First-principles data

formula & space group & system & theory & remark & result \\
\hline
monoclinic ZrO2 & P21/c & -1% uniaxial strain along [001] & MACE-MPA-0 (machine-learned potential) & - & E$_{strained}$ − E$_{unstrained}$ 0.796 meV atom⁻¹; applied uniaxial stress (σ > 0 for tension) -2.029 GPa \\
CNdRh₃ & Pm-3m, #221 & (001) in-plane biaxial strain of -0.75% & r2SCAN & - & E$_{strained}$ − E$_{unstrained}$ 1.563 meV atom⁻¹; average in-plane stress (σ$_{xx}$ + σ$_{yy}$)/2 (tensile > 0) -2.137 GPa \\
ScInY2O6 & R3 & -1% biaxial strain in the (10-10) plane & PBEsol & - & E$_{strained}$ − E$_{unstrained}$ 1.972 meV atom⁻¹; average in-plane stress (σ$_{xx}$ + σ$_{yy}$)/2 (tensile > 0) -2.205 GPa \\
zinc-blende ZnS & F-43m & +2.4% uniaxial strain along [111], other dimensions held & Stillinger-Weber (force field) & - & E$_{strained}$ − E$_{unstrained}$ 3.541 meV atom⁻¹; applied uniaxial stress (σ > 0 for tension) 2.348 GPa \\
Bi$_{2}$Te$_{2}$Se & - & freestanding sheet, in-plane strain: +2%, biaxial & r2SCAN+D3(BJ) & - & E$_{strained}$ − E$_{unstrained}$ 6.161 meV atom⁻¹; average in-plane stress σ$_{2D}$ (+ tensile, − compressive) 1.542 N/m \\
SnHfS$_{2}$Se$_{2}$ & Pm & +2.4% biaxial strain in (100), no Poisson relaxation & vdW-DF & - & E$_{strained}$ − E$_{unstrained}$ 7.274 meV atom⁻¹; average in-plane stress (σ$_{xx}$ + σ$_{yy}$)/2 (tensile > 0) 1.618 GPa \\
InTi$_{2}$C MAX phase & - & -1.5% biaxial strain parallel to (11-20) & PET-OMAD-S (machine-learned potential) & - & E$_{strained}$ − E$_{unstrained}$ 6.039 meV atom⁻¹; average in-plane stress (σ$_{xx}$ + σ$_{yy}$)/2 (tensile > 0) -4.461 GPa \\
LiC & Immm & +2% biaxial strain parallel to (001) & MACE-MPA-0 (machine-learned potential) & - & E$_{strained}$ − E$_{unstrained}$ 4.091 meV atom⁻¹; average in-plane stress (σ$_{xx}$ + σ$_{yy}$)/2 (tensile > 0) 2.652 GPa \\
TiMoN2 & P3m1 & -3% biaxial strain in the (10-10) plane & PET-MAD-S 1.6 (machine-learned potential) & - & E$_{strained}$ − E$_{unstrained}$ 33.31 meV atom⁻¹; average in-plane stress (σ$_{xx}$ + σ$_{yy}$)/2 (tensile > 0) -18.09 GPa \\
SnPtSe4 & - & sheet, +1.5% biaxial strain in its plane & PET-MAD-S 1.6 (machine-learned potential) & - & E$_{strained}$ − E$_{unstrained}$ 4.993 meV atom⁻¹; average in-plane stress σ$_{2D}$ (+ tensile, − compressive) 1.247 N/m \\
Zr$_{2}$Hf$_{3}$S$_{5}$Te$_{5}$ & P3m1 & +1.5% biaxial strain parallel to (0001) & PBE+D3(BJ) & - & E$_{strained}$ − E$_{unstrained}$ 3.929 meV atom⁻¹; average in-plane stress (σ$_{xx}$ + σ$_{yy}$)/2 (tensile > 0) 1.728 GPa \\
Al$_{2}$GaN$_{3}$ & Cm & +3.6% biaxial strain parallel to (001) & CHGNet 0.3.0 (machine-learned potential) & - & E$_{strained}$ − E$_{unstrained}$ 21.38 meV atom⁻¹; average in-plane stress (σ$_{xx}$ + σ$_{yy}$)/2 (tensile > 0) 8.397 GPa \\
NbBa$_{2}$ScO$_{6}$ & P4/mmm & -1.6% biaxial strain parallel to (001) & r2SCAN & - & E$_{strained}$ − E$_{unstrained}$ 8.810 meV atom⁻¹; average in-plane stress (σ$_{xx}$ + σ$_{yy}$)/2 (tensile > 0) -6.120 GPa \\
MgSiN2 & P3m1 & +0.5% biaxial strain in the (0001) plane & RPBE & - & E$_{strained}$ − E$_{unstrained}$ 0.551 meV atom⁻¹; average in-plane stress (σ$_{xx}$ + σ$_{yy}$)/2 (tensile > 0) 1.695 GPa \\
GaIn$_{3}$SbAs$_{3}$ & Pm & -1.5% biaxial strain parallel to (001) & PBE+D3 & - & E$_{strained}$ − E$_{unstrained}$ 4.106 meV atom⁻¹; average in-plane stress (σ$_{xx}$ + σ$_{yy}$)/2 (tensile > 0) -1.528 GPa \\
Nb$_{2}$AsP & Cm & [001] axis strained uniaxially by -1% & PET-OMat-S (machine-learned potential) & - & E$_{strained}$ − E$_{unstrained}$ 1.008 meV atom⁻¹; applied uniaxial stress (σ > 0 for tension) -1.923 GPa \\
pyrochlore Nb$_{2}$Pb$_{2}$O$_{7}$ & - & -2.4% biaxial strain parallel to (001) & PBEsol & - & E$_{strained}$ − E$_{unstrained}$ 13.68 meV atom⁻¹; average in-plane stress (σ$_{xx}$ + σ$_{yy}$)/2 (tensile > 0) -6.628 GPa \\
Ruddlesden–Popper Nb$_{2}$SrLi$_{2}$O$_{7}$ & I4/mmm & -1% biaxial strain parallel to (001) & PBEsol & - & E$_{strained}$ − E$_{unstrained}$ 2.566 meV atom⁻¹; average in-plane stress (σ$_{xx}$ + σ$_{yy}$)/2 (tensile > 0) -3.462 GPa \\
Ga4SeS3 & P3m1 & +3.6% biaxial strain in the (0001) plane & PBE+D3(BJ) & doubtful & E$_{strained}$ − E$_{unstrained}$ 20.41 meV atom⁻¹ \\
SnSi5Ge6 & Pmm2 & +0.75% uniaxial strain along [010] & LDA & - & E$_{strained}$ − E$_{unstrained}$ 0.542 meV atom⁻¹; applied uniaxial stress (σ > 0 for tension) 1.067 GPa \\
GaInN$_{2}$ & P3m1 & +1.2% biaxial strain parallel to (0001) & PBEsol & - & E$_{strained}$ − E$_{unstrained}$ 3.349 meV atom⁻¹; average in-plane stress (σ$_{xx}$ + σ$_{yy}$)/2 (tensile > 0) 3.429 GPa \\
wurtzite ZnSe & - & +2% biaxial strain parallel to (0001) & PBE & doubtful: it includes the strain energy of another functional's geometry & E$_{strained}$ − E$_{unstrained}$ -6.054 meV atom⁻¹ \\
fluorite-type Al$_{2}$Au & - & [001] axis strained uniaxially by +1.5% & EAM (force field) & - & E$_{strained}$ − E$_{unstrained}$ -0.587 meV atom⁻¹; applied uniaxial stress (σ > 0 for tension) -0.636 GPa \\
Sn$_{2}$Li$_{2}$O$_{5}$ & Ccc2 & [010] axis strained uniaxially by +0.5% & rigid-ion Morse (force field) & - & E$_{strained}$ − E$_{unstrained}$ 0.054 meV atom⁻¹; applied uniaxial stress (σ > 0 for tension) 0.227 GPa \\